Computed values

orthorhombic Cu5Au3 (space group Cmmm), neutral Cu on the Au site (next to 4 Au and 8 Cu), 32-atom cell, Cu-rich growth conditions / HSE06 hybrid DFT (remark: doubtful: it includes the strain energy of another functional's geometry) / formation enthalpy -0.2 eV
tetragonal NbLa2O5 (space group I4/m), neutral La on the Nb site, vs. pure elements, 32 atoms/cell / r2SCAN meta-GGA / formation enthalpy 0.7 eV
trigonal ordered In0.5Al0.5N (space group P3m1), neutral Al on the In site, vs. pure elements, 36 atoms/cell / r2SCAN meta-GGA / formation enthalpy -3.4 eV
orthorhombic ordered In0.5Ga0.5As (space group Pmm2), neutral Ga monovacancy (site 1 of 2), vs. pure elements, 24 atoms/cell / HSE06 hybrid DFT (remark: doubtful: it includes the strain energy of another functional's geometry) / formation enthalpy 3.9 eV
cubic PdPbCs2Cl6 (space group Fm-3m), neutral Cl monovacancy, vs. pure elements, 40 atoms/cell / DFT (PBEsol) / formation enthalpy 1.4 eV
rhombohedral ZnGeN2 (space group R3m), neutral Ge on the Zn site, vs. pure elements, 28 atoms/cell / optB88-vdW (remark: doubtful: it includes the strain energy of another functional's geometry) / formation enthalpy 1.3 eV
tetragonal Al4Pt3MnY2 (space group P-4m2), neutral Al monovacancy (site 2 of 3), vs. pure elements, 30 atoms/cell / MACE-MPA-0 (machine-learned potential) / formation enthalpy 2.2 eV
monoclinic Al5Ga3N7As (space group Cm), neutral Li interstitial, vs. pure elements, 32 atoms/cell / r2SCAN meta-GGA (remark: doubtful: the cell may not be fully relaxed) / formation enthalpy 1.9 eV
monoclinic OsRb2F2Cl4 (space group C2/m), neutral Os on the Rb site, vs. pure elements, 36 atoms/cell / DFT (PBEsol) / formation enthalpy 7.1 eV
tetragonal ZnPd4Ti4 (space group I4/mmm), neutral Ti monovacancy, vs. pure elements, 27 atoms/cell / HSE06 hybrid DFT (remark: doubtful: it includes the strain energy of another functional's geometry) / formation enthalpy 1.9 eV
hexagonal In3RhIrTi3 (space group P-6), neutral Rh on the In site, vs. pure elements, 24 atoms/cell / r2SCAN meta-GGA / formation enthalpy -0.3 eV
cubic BiSnAu (space group F-43m), neutral Bi on the Sn site, vs. pure elements, 24 atoms/cell / SevenNet-l3i5 (machine-learned potential) / formation enthalpy 0.1 eV
orthorhombic Pt2Y7Se2 (space group Imm2), neutral Pt monovacancy, vs. pure elements, 33 atoms/cell / r2SCAN meta-GGA / formation enthalpy 3.8 eV
monoclinic SnCuAgTe3 (space group P21/m), neutral Cu on the Te site (next to 3 Ag, 2 Sn and 1 Te), vs. pure elements, 24 atoms/cell / DFT (PBEsol) / formation enthalpy 1.4 eV
MgWPd6 (space group P4/mmm), neutral Pd-on-W antisite, 32-atom cell, from the pure elements / HSE06 hybrid DFT (remark: doubtful: it includes the strain energy of another functional's geometry) / formation enthalpy -0.2 eV
triclinic Ga6InSb7 (space group P1), neutral Ga monovacancy (site 5 of 6), vs. pure elements, 28 atoms/cell / PET-OMAD-S+D3(BJ) (machine-learned potential) / formation enthalpy 1.9 eV